First-principles data

Ge$_7$Ir$_8$SiSr$_3$ (space group Amm2, no. 38) was studied in r²SCAN, where its E$_f$ equals -0.60 eV per atom.

O$_6$PuS (space group C2/c, no. 15) was studied in r2SCAN+rVV10, where its E$_f$ equals -2.12 eV per atom.

Within r²SCAN, B$_5$V$_2$ (space group P6/mmm, no. 191) (treated as non-magnetic) is found to have an E$_f$ of -0.61 eV per atom.

Within r²SCAN, AgB$_{16}$Bi$_8$O$_{48}$Sc$_7$ (space group P$\bar{1}$, no. 2) is found to have an E$_f$ of -2.50 eV per atom.

Within r2SCAN+rVV10, KNbTe2 (space group P31m) is found to have an E$_f$ of -0.77 eV per atom.

O$_6$SnZr$_2$ (space group P4$_2$/mnm, no. 136) was studied in r²SCAN, where its E$_f$ equals -3.05 eV per atom.

Al$_2$LiTa (space group P4/mmm, no. 123) was studied in GGA-PBEsol, where its E$_f$ equals -0.17 eV per atom.

GaMnN$_2$ (space group P$\bar{4}$m2, no. 115) was studied in r²SCAN, where its E$_f$ equals -0.44 eV per atom.